First-principles data

Formula; Space group; Theory; Result
Ca₃PdAl₃Ge₂; P6̄2m; r2SCAN meta-GGA; "field gradient Vzz (Ca) -0.50 ×10²¹ V/m²; field gradient's asymmetry (Ca) 0.33; quadrupole coupling size (Ca) 0.490 MHz; highest NQR line (Ca) 0.104 MHz; field gradient Vzz (Al) -1.89 ×10²¹ V/m²; field gradient's asymmetry (Al) 0.35"
TiIr₆Zn₅; Immm; r2SCAN meta-GGA; "field gradient Vzz (Ti) 0.41 ×10²¹ V/m²; field gradient's asymmetry (Ti) 0.38; quadrupole coupling size (Ti) 2.46 MHz; highest NQR line (Ti) 0.520 MHz"
C₁₄H₁₀ClN₃S₂; P2₁; r2SCAN+rVV10; "field gradient Vzz (Cl) 34.8 ×10²¹ V/m²; field gradient's asymmetry (Cl) 0.11; quadrupole coupling size (Cl) 68.7 MHz; highest NQR line (Cl) 34.4 MHz"
La₂Pd₄ZnGe₃; P4̄m2; r2SCAN meta-GGA; "field gradient Vzz (La) -2.98 ×10²¹ V/m²; field gradient's asymmetry (La) 0.18; quadrupole coupling size (La) 14.8 MHz; highest NQR line (La) 3.17 MHz; field gradient Vzz (Zn) 3.27 ×10²¹ V/m²; field gradient's asymmetry (Zn) 0.00"
YIrSn₂; Cmcm; r2SCAN meta-GGA; "field gradient Vzz (Y) -7.10 ×10²¹ V/m²; field gradient's asymmetry (Y) 0.86; field gradient Vzz (Sn) 14.6 ×10²¹ V/m²; field gradient's asymmetry (Sn) 0.46"
Y₂ZnIn; P4/mmm; r2SCAN meta-GGA; "field gradient Vzz (Y) 0.72 ×10²¹ V/m²; field gradient's asymmetry (Y) 0.00; field gradient Vzz (Zn) 2.63 ×10²¹ V/m²; field gradient's asymmetry (Zn) 0.00; quadrupole coupling size (Zn) 7.77 MHz; highest NQR line (Zn) 2.33 MHz"
NaMn₂GaSe₄; Pmn2₁; r2SCAN+rVV10; "field gradient Vzz (Na) -0.35 ×10²¹ V/m²; field gradient's asymmetry (Na) 0.52; quadrupole coupling size (Na) 0.886 MHz; highest NQR line (Na) 0.462 MHz; field gradient Vzz (Mn) 1.59 ×10²¹ V/m²; field gradient's asymmetry (Mn) 0.50"
MnCrI₄; C2/m; r2SCAN+U+rVV10; "field gradient Vzz (Mn) -2.42 ×10²¹ V/m²; field gradient's asymmetry (Mn) 0.02; quadrupole coupling size (Mn) 19.3 MHz; highest NQR line (Mn) 5.79 MHz; field gradient Vzz (Cr) 8.93 ×10²¹ V/m²; field gradient's asymmetry (Cr) 0.07"
Sr₂PdIn₂Sn₄; I4/mmm; r2SCAN meta-GGA; "field gradient Vzz (Sr) -1.16 ×10²¹ V/m²; field gradient's asymmetry (Sr) 0.00; quadrupole coupling size (Sr) 8.56 MHz; highest NQR line (Sr) 1.43 MHz; field gradient Vzz (In) -5.62 ×10²¹ V/m²; field gradient's asymmetry (In) 0.00"
Li2Mn5(PO4)4; P-1; r2SCAN+U; "field gradient Vzz (Li) 0.166 ×10²¹ V/m²; field gradient's asymmetry (Li) 0.32; quadrupole coupling size (Li) 0.161 MHz; highest NQR line (Li) 0.082 MHz"
AgInTeS; Cc; r2SCAN+rVV10; "field gradient Vzz (Ag) 4.85 ×10²¹ V/m²; field gradient's asymmetry (Ag) 0.86; field gradient Vzz (In) 0.79 ×10²¹ V/m²; field gradient's asymmetry (In) 0.88; quadrupole coupling size (In) 14.8 MHz; highest NQR line (In) 2.31 MHz"
ErCu(TeO₃)₂Cl; P2₁/c; r2SCAN+U; "field gradient Vzz (Cu) -14.1 ×10²¹ V/m²; field gradient's asymmetry (Cu) 0.14; quadrupole coupling size (Cu) 74.8 MHz; highest NQR line (Cu) 37.5 MHz; field gradient Vzz (Cl) 2.71 ×10²¹ V/m²; field gradient's asymmetry (Cl) 0.95"